DFT results

Crystal, Symmetry, Theory, Remark, Result
Cu4InSn, No. 216, PBEsol, without LO-TO splitting, highest phonon wavenumber at q = 0 (without LO–TO splitting) 285 cm-1
Nb2MoAu2, I4/mmm, PBEsol, -, bulk elastic modulus 214 GPa